DFT results

Q: What does ωB97M-V/SMD//B3LYP-D4 with 12 explicit outer waters give for the aqueous equilibrium [Ru(H2O)6]²⁺ + C3H3N2⁻ ⇌ [Ru(C3H4N2)(OH)(H2O)4]⁺ + H2O (ligand, in any protonation state: imidazole) (remark: this method missed its lab check; the method's mean absolute error on like measurements is 1.8 log units; a structure keeps a stray imaginary mode)?
A: The decadic logarithm of the complexation constant at 25 °C is 17.0 and the standard reaction Gibbs energy at 25 °C is -97.2 kJ mol⁻¹.

Q: What does r2SCAN+rVV10 on rev-vdW-DF2 geometries give for an ordered monolayer of the alcohol C4H10O (R-OH → RO* + H*, R = butyl, H* on a surface anion) on pristine m-WO₃(001) (surface density 3.69 molecules per nm², 2 in each cell) (remark: not checked against measurements; protons moved, so the layer isn't quite the equation's product)?
A: The monolayer formation energy per molecule from the uncoated substrate and the vapor (negative values favorable) is -1.59 eV.

Task: estimate the r2SCAN+rVV10 result for the clean p(2×2)-reconstructed Si(100) surface with asymmetric (buckled) dimers after uptake of 10.2 Cl atoms/nm² (1.18 nm² supercell) (remark: a rebuilt layer, which a real surface needn't reach).
Answer: average Bader charge before modification on lifted surface Si bonded to 3 added Cl -0.36 e and mean net Bader charge after modification, lifted surface Si atoms bonded to 3 added Cl atoms 2.21 e

Q: What does r2SCAN+rVV10 give for the band of the skeletal bend at N bonded to two C and Hf (mixed with the skeletal bend at Hf bonded to three N and O; 2 modes per cell) at the reacting site after the step O-H* + Hf(NEtMe)4 → O-Hf(NEtMe)3* + HNEtMe on a-SiO₂ surface at a coverage of 4.1 OH/nm² (1.5 nm² surface cell) (remark: such values missed their lab check in r2SCAN+rVV10; one small patch, and a learned potential made the glass; the product may have lower forms; less sure, as it couples to atoms that were held)?
A: The ν̃_harm of the band's lowest-wavenumber component is 422 cm⁻¹ and the ω_harm (highest mode of the band) is 445 cm⁻¹.

Q: What does DFT (r2SCAN) give for a Zn atom (bonded to 4 O; 3.81 Å from the defect) at interstitial H (charge +1; as a hydroxyl; nearest metals Zn at 2.3 Å, Zn at 2.4 Å, In at 2.6 Å, Zn at 2.7 Å and Ga at 2.9 Å) in a-InGaZnO₄ at a low density of 4.75 g/cm³ (remark: not checked against measurements; a learned potential made the glass; without the cell's charged background, about 0.2 eV higher per unit of positive charge; with the core hole its sign may differ)?
A: The ΔE_B(Zn 1s, initial state) with respect to the pristine-film Zn average is 0.34 eV and the defect-induced initial-state shift in the Zn 1s binding energy of the same atom is 0.07 eV.

Task: estimate the rev-vdW-DF2 result for Br/TiSi(210) (atomic adlayer, Si-terminated substrate, b < c < a) (supercell area of 0.97 nm²).
Answer: work function at a coverage of 9.2 per nm² 5.34 eV, Bader net charge per adsorbed species (mean) at 9.2/nm² -0.50 e, work function at a coverage of 10.3 per nm² 5.51 eV and Bader net charge per adsorbed species (mean) at 10.3/nm² -0.49 e

Task: estimate the r2SCAN on r2SCAN+rVV10 geometries result for a C atom (in C2H5; bonded to 3 H and C; one of 2 alike) of reacted GaEt3 (split into C2H5Ga (on Ru) and 2 × C2H5 (on Ru)) on bare Ru(0001) (coverage 0.99 per nm²) (remark: other products may be lower).
Answer: ground-state Bader charge of C 0.00 e, Bader charge on C in the core-hole state, including the charge of the hole -1.09 e, extra electrons in the adsorbate's Bader volumes with the core hole relative to the ground state (overestimate of charge transfer) 0.62 and max–min spread in initial-state C 1s chemical shifts among like atoms 0.20 eV

Q: What does optB88-vdW on rev-vdW-DF2 geometries give for an ordered monolayer of the thiol C11H25NS (R-SH → RS* + H*, R = 11-aminoundecyl, H* on a surface anion) on pristine m-HfO₂(1̄11) (surface density 2.29 molecules per nm², 1 in each cell) (remark: this kind of calculation missed its lab check; such changes were mostly too negative)?
A: The vacuum level shift ΔE_vac on coating, excluding band bending is -1.51 eV.

Task: estimate the r2SCAN on r2SCAN+rVV10 geometries result for the reaction Si-N + NH3 → Si-NH2 + H-N of one molecule with one Si-N bond in hydrogenated amorphous silicon carbonitride (SiCN:H) with 21% H (modelled as Si46N32C26H28) (at one 1.73 Å bond picked as typical, with the attacked Si bonded to 1 H, 2 N and 1 C, and the leaving N to 3 Si at angles of 123° and 126° to the bond) (remark: the same calculation in r2SCAN+rVV10 missed its lab check on reaction energies; the glass is a bond-switching model; other bonds change too; this glass's gap and easiest reactions may be those of defects; the attacked bond doesn't fully break).
Answer: overall reaction energy from the free gas molecule and guest-free glass to the product (negative if downhill) 1.93 eV

Task: estimate the HSE06 on r2SCAN geometries result for an O atom (neighbours Zn at 1.97 Å (which has 4 O), Zn at 2.07 Å (5 O), In at 2.17 Å (6 O), In at 2.24 Å (6 O); H at 2.12 Å; 2.12 Å from the defect) at interstitial H (charge 0; as H on metal; nearest metals Zn at 1.7 Å, Zn at 2.1 Å, Zn at 2.8 Å, Zn at 3.0 Å and Zn at 3.1 Å) in amorphous oxide of In and Zn in the atomic ratio 1:3 (remark: a learned potential made the glass; the structure isn't a minimum in HSE06; this form is never the stable one in HSE06).
Answer: s contribution to the local spin moment in the PAW sphere 0.007 electrons and p contribution to the atom's net spin in its projector augmented-wave (PAW) sphere 0.101 electrons

Q: What does r2SCAN+rVV10 give for the reaction Si-OH + HCl → Si-Cl + H2O of one molecule with one Si-OH bond in amorphous SiO₂ with one OH group per six Si atoms (Si₃₆O₇₅H₆ model) (average of 3 typical bonds) (remark: this method missed its lab check on reaction energies; the glass is a bond-switching model)?
A: The overall reaction energy from the separated molecule and glass to the reacted glass and gaseous by-product (negative if exothermic) is 0.33 eV.

Task: estimate the ωB97M-V/SMD//B3LYP-D4 with no outer waters result for Cu(H₂O)₆³⁺ (aq) (spin-1 octahedral complex).
Answer: partial charge on Cu from IAO population analysis 1.80 e, mean IAO charge of the aqua ligands 0.20 e, IAO charge on the most positive H 0.460 e and spin population on Cu 1.12

Q: What does detailed balance with unit sticking on r2SCAN+rVV10//rev-vdW-DF2 give for C₂H₂ adsorbed on the (110) facet of Al₃Ta with Al as the terminating layer (remark: the same calculation in rev-vdW-DF2 missed its lab check on binding energies)?
A: The log10(k_des/s⁻¹) at 200 °C is -2.4, the log10(k_des/s⁻¹) at 300 °C is 1.0 and the log10(k_des/s⁻¹) at 400 °C is 3.3.

Q: What does DFT (r2SCAN) give for interstitial Cu in α-Al2O3 in R-3c (remark: this charge state isn't settled)?
A: The Cu–O nearest-neighbour bond length for charge +3 is 1.93 Å, the Cu–O nearest-neighbour bond length for charge +2 is 1.92 Å, the Cu–O nearest-neighbour bond length for charge 0 is 1.98 Å and the Cu–O nearest-neighbour bond length for charge -1 is 2.01 Å.

Task: estimate the DFT-PBEsol result for an adsorbed iron cluster of 4 atoms on the clean Ti-terminated TiN(111) surface (most stable flat-lying geometry) (remark: the slab's magnetism may be an artefact; its magnetic state differs between methods).
Answer: r_min(Fe-Fe) within the cluster 2.28 Å, shortest bond length to surface Ti 2.36 Å, cluster net charge from Bader analysis -2.09 e, μ_spin(cluster), Hirshfeld 9.6 μ_B and adhesion energy relative to the free cluster frozen in its supported geometry (positive = bound) 11.01 eV

Task: estimate the transition-state theory on ωB97M(2)//PBE0-D3(BJ) result for the gas-phase reaction BH2(OEt) → BH + EtOH (remark: not checked against measurements; the saddle lies below the separated products).
Answer: log10[k∞(200 °C)/s⁻¹] -38.3, log10[k∞(300 °C)/s⁻¹] -28.7 and log10[k∞(400 °C)/s⁻¹] -22.3

Task: estimate the DFT-PBEsol result for polar orthorhombic (Pca21) HfO2 with Mo on 12.5% of the cation sites and compensating vacancies on 6.25% of the cation sites (stress-free, one quasi-random Hf26Mo4O64 cell, single domain, axis 1 the long one and 3 along the polarization as counted from fluorite) (remark: not checked against measurements).
Answer: stiffness tensor element c44 64 GPa, stiffness tensor element c55 45 GPa and stiffness tensor element c66 90 GPa

Q: What does ωB97X-D3(BJ) give for the transition state of the gas-phase abstraction SnCl4 + CH3 → SnCl3 + CH3Cl (doublet path)?
A: The magnitude of the imaginary vibrational frequency is 496 cm⁻¹, the Hirshfeld partial charge summed over the first reactant's atoms is -0.12 e and the α minus β electron population on the first reactant's atoms is 0.47.

Q: What does ωB97M-V/C-PCM//B3LYP-D4 with no outer waters give for the aqueous equilibrium [Fe(H2O)6]²⁺ + C6H5N3 ⇌ [Fe(C6H5N3)(H2O)5]²⁺ + H2O (ligand, in any protonation state: benzotriazole) (remark: the same calculation in ωB97M-V/SMD missed its lab check)?
A: The decadic logarithm of the complexation constant at 25 °C is -0.2.

Task: estimate the LDA on r2SCAN geometries result for the γ-line for a rigid shift of 1/2[11̄0] on the (111) plane of gallium(III) antimonide in F4̄3m (shuffle-type slip, both in-plane axes shortened by 2%) (remark: not checked against measurements).
Answer: unstable stacking-fault energy, relaxed only along the normal 837 mJ/m²

Q: What does rev-vdW-DF2 on r2SCAN+rVV10 geometries give for single W atom on free-standing ML 1H-MoSe₂ with a pair of nearest-neighbour vacant Se columns (remark: the same calculation in r2SCAN+rVV10 missed its lab check)?
A: The transition-state energy for penetration relative to the free atom is -6.12 eV and the energy at the through-sheet saddle point with respect to an adatom on the defect-free sheet is -4.38 eV.

Q: What does DFT (r2SCAN) give for F_O in amorphous In-Ga-Zn-O (In:Ga:Zn = 2:1:3) (mean across sites, E_F at CBM, reservoirs ½F₂ and ½O₂) (remark: a learned potential made the glass; not checked against measurements)?
A: The formation energy of the defect in the +1 charge state is -1.37 eV.

Q: What does r2SCAN+rVV10 give for Sc-doped layered hexagonal GaN (29.2% of cation sites, layers held flat) (no applied stress, one SQS realization with cell contents Ga₃₄Sc₁₄N₄₈)?
A: The average effective coordination number of Ga is 4.0, the average bond length of Ga is 1.993 Å, the average effective coordination number of Sc is 4.7, the average bond length of Sc is 2.122 Å, the average effective coordination number of N is 4.1 and the average bond length of N is 2.027 Å.

Task: estimate the ωB97M-V/SMD//B3LYP-D4 result for the aqueous reaction Si(OH)₂F-NHSiH₃ + HF + H₃O⁺ (Si–N cleavage, silicon nitride cluster model) (microsolvated by 3 additional H2O, c(preassociated etchant) = 1 mol/L, associative path) (remark: this method missed its lab check).
Answer: reactant complex (RC) electronic energy relative to infinitely separated reactants -40.2 kJ mol⁻¹, ΔE_el(separated reactants → TS1, Si–F formation + H transfer) -31.0 kJ mol⁻¹, electronic energy ΔE of the addition intermediate referenced to the free reactants -108.8 kJ mol⁻¹, TS2 electronic energy (Si-N bond breaks, vs. free reactants) -79.9 kJ mol⁻¹ and electronic energy ΔE of the product complex referenced to the free reactants -130.7 kJ mol⁻¹

Task: estimate the DFT (r2SCAN) result for an O vacancy (charge +1; the missing O was bonded to 1 In and 2 Zn; nearest metals Zn at 1.7 Å, Zn at 2.0 Å, In at 2.4 Å, In at 3.4 Å and Zn at 3.6 Å) in amorphous In-Zn oxide (In:Zn = 1:1) (remark: not checked against measurements; a learned potential made the glass; the structure isn't a minimum in HSE06; it may ionize in a larger cell; this form is never the stable one in HSE06).
Answer: standard deviation σ of the entire In, Ga and H hyperfine pattern in ESR 18.0 mT, overall ESR hyperfine broadening from In, Ga and H nuclei (standard deviation σ, single dominant nucleus excluded) 12.7 mT and unpaired-spin participation ratio relative to the cell size (about 160 atoms) 0.054

Q: What does scalar-relativistic ωB97M-V give for an isolated pair of neutral Cd and Ir atoms (lowest electronic state found, classical scattering by the repulsive part of the potential, by centre-of-mass energy) (remark: not checked against measurements)?
A: The σ_MT(E = 100 eV) is 5.49 Å², the σ_MT(E = 300 eV) is 3.58 Å², the σ_MT(E = 1000 eV) is 2.08 Å² and the σ_MT(E = 3000 eV) is 1.18 Å².

Task: estimate the PBEsol on HSE06 geometries result for a substitutional B impurity at the C site neighboring a substitutional N impurity at the C site in 4H-carborundum in P6₃mc (4H polytype, charge +1, spin 1/2, on the hexagonal site of C and the quasi-cubic site of C, about C1 symmetry, nucleus: C with 4 Si at 1.89 to 1.91 Å, 3.07 Å from the atom with the most spin).
Answer: isotropic ¹³C hyperfine coupling constant 9.39 MHz, axial component b of the carbon-13 hyperfine tensor (A∥ = a + 2b) 9.21 MHz and net spin within the atom's Voronoi cell 0.086 electrons

Q: What does r2SCAN+rVV10 give for one He atom in AlN (amorphous) (transition-state structure in the ring of 5 Al and 5 N forming one cell's limiting constriction, whose centre lies 1.12 Å from the nearest atom of the undistorted network, shortest contact 2.02 Å from guest He to host N) (remark: a learned potential made the glass; bonds of the glass change)?
A: The harmonic wavenumber ν̃ of the highest-frequency guest mode in a rigid glass matrix is 910 cm⁻¹ and the harmonic wavenumber ν̃ of the 2nd highest guest mode in a rigid glass matrix is 260 cm⁻¹.

Q: What does RPA@PBEsol//r2SCAN+rVV10 give for HF adsorbed on the hydroxylated anatase TiO₂ (001) surface (4.7 terminal OH nm⁻²) (coverage 0.78 × 10¹⁴ cm⁻², molecular state) (remark: not checked against measurements; the real surface's reconstruction is left out; at best metastable, as a reacted form is lower in r2SCAN+rVV10)?
A: The adsorption energy, defined as E(adsorbate/surface) − E(surface) − E(free adsorbate) is -0.51 eV.

Task: estimate the RPBE//rev-vdW-DF2 result for the reaction Rh(MeCp)* → Rh* + (MeCp)* on Rh(211) (remark: this method puts whole depositions too far uphill).
Answer: energy change of the surface reaction, each species adsorbed on its own 0.10 eV

Q: What does r2SCAN+rVV10 give for an unsupported (110) nanosheet comprising 16 cationic layers of m-ZrO₂ (P21/c) (clean surface) (remark: not checked against measurements)?
A: The cation interlayer distance d_1,2, counted from the surface and averaged over the two sides of the slab is 1.272 Å, the cation interlayer distance d_2,3, counted from the surface and averaged over the two sides of the slab is 2.271 Å, the cation interlayer distance d_3,4, counted from the surface and averaged over the two sides of the slab is 1.454 Å, the cation interlayer distance d_4,5, counted from the surface and averaged over the two sides of the slab is 2.155 Å, the cation interlayer distance d_5,6, counted from the surface and averaged over the two sides of the slab is 1.503 Å and the cation interlayer distance d_6,7, counted from the surface and averaged over the two sides of the slab is 2.128 Å.

Q: What does r2SCAN on r2SCAN+rVV10 geometries give for a surface Ir atom (bonded to 9 Ir, and to Ru of the adsorbate; level with the adsorbate-free surface's top heavy atom) beside intact adsorbed RuCp2 on pristine iridium (111) substrate (at a coverage of 0.98/nm²) (remark: partly dissociated, with a bond stretched by over 18%; at best metastable, as a reacted form is lower)?
A: The ground-state Bader charge of Ir is -0.09 e and the Bader charge on Ir in the core-hole state, including the charge of the hole is -0.25 e.